DFT results

According to r²SCAN + spin-orbit coupling, FrAgAu2S2 in C2/m has a spin splitting of the valence band of 0.00 meV, a valence-band spin-splitting strength αv of 0.00 eV Å, a spin splitting of the conduction band of 0.00 meV and a CB spin-splitting coefficient α of 0.00 eV Å. According to r²SCAN, As2CaLaNi2 in P-3m1 has a shortest Ni–As bond length of 2.35 Å, a shortest Ca–As bond length of 3.10 Å and a shortest La–Ni bond length of 3.13 Å. At the r²SCAN level, Mg in R-3m shows a 11 component of the elastic stiffness tensor in Voigt notation of 68.2 GPa, a 12 component of the elastic stiffness tensor in Voigt notation of 29.6 GPa, a 13 component of the elastic stiffness tensor in Voigt notation of 21.5 GPa, a 33 component of the elastic stiffness tensor in Voigt notation of 73.0 GPa, a 44 component of the elastic stiffness tensor in Voigt notation of 21.8 GPa and a 14 component of the elastic stiffness tensor in Voigt notation of 0.1 GPa. At the r²SCAN + spin-orbit coupling level, BaCuLaS3 in Pnma shows a r2SCAN gap with SOC of 1.27 eV.